DFT results

Compound  Case  Functional  Remark  Net s spin on the atom (in its PAW sphere) [electrons]
a-Ga2O3  H atom (neighbours Ga at 1.52 Å (which has 4 O); nearest O at 2.35 and 2.52 Å) at an O vacancy with one H 2.5 Å away (charge 0; as H on metal; the missing O was bonded to 3 Ga; the metals nearest to the vacant site are Ga at 1.8 Å, Ga at 1.8 Å, Ga at 2.5 Å, Ga at 3.1 Å and Ga at 3.4 Å)  LAK on r2SCAN geometries  a learned potential made the glass; this form is never the stable one in HSE06  0.008